Simulation summary

crystal & system & method & remark & result \\
\hline
decomposition of surface-bound CCHCH(O)CHCHC to surface-bound CCHCHC(O)CHC and hydrogen adatom on Ru(10$\bar{1}$5) & - & harmonic transition-state theory on rev-vdW-DF2 & this method missed its lab check on barriers & decadic logarithm of the forward rate coefficient in s⁻¹ at 200 °C 3.9; decadic logarithm of the forward rate coefficient in s⁻¹ at 300 °C 5.6; decadic logarithm of the forward rate coefficient in s⁻¹ at 400 °C 6.9; lg(k$_{rev}$/s⁻¹) at 300 °C, site-normalised, unit coverages -2.1 \\
Mo(C$_6$H$_6$)(CO)(ads) → Mo(C$_6$H$_6$)(ads) + CO(ads) on O-covered Mo(110), initial O coverage 8.0 atoms nm⁻² & slab cell with a surface area of 1.12 nm² & harmonic transition-state theory on optB88-vdW//rev-vdW-DF2 & the same calculation in rev-vdW-DF2 missed its lab check on clean surfaces' barriers; the layer rearranges into a higher form than its reference, and a lower one may exist; the barrier may be too high, as the path starts above the reactants' lowest state & decadic logarithm of the forward rate coefficient in s⁻¹ at 200 °C 1.3; decadic logarithm of the forward rate coefficient in s⁻¹ at 300 °C 3.2; decadic logarithm of the forward rate coefficient in s⁻¹ at 400 °C 4.5 \\
reaction Rh(acac)(cod)* + O* → Rh(CH3C(O)CHC(CH2)O)(cod)* + OH* on Rh(111) & acac: acetylacetonate, cod: 1,5-cyclooctadiene & harmonic transition-state theory on RPBE//rev-vdW-DF2 & - & log10(k$_f$/s⁻¹) at 200 °C, per site at unit coverages 3.0; log10(k$_f$/s⁻¹) at 300 °C, per site at unit coverages 4.7; log10(k$_f$/s⁻¹) at 400 °C, per site at unit coverages 5.9; lg(k$_{rev}$/s⁻¹) at 300 °C, site-normalised, unit coverages 5.4 \\
decomposition of surface-bound CCHO to surface-bound CCO and hydrogen adatom on Ir(211) & - & harmonic transition-state theory on RPBE//rev-vdW-DF2 & - & decadic logarithm of the forward rate coefficient in s⁻¹ at 200 °C 9.1; decadic logarithm of the forward rate coefficient in s⁻¹ at 300 °C 9.9; decadic logarithm of the forward rate coefficient in s⁻¹ at 400 °C 10.6; lg(k$_{rev}$/s⁻¹) at 300 °C, site-normalised, unit coverages 5.1 \\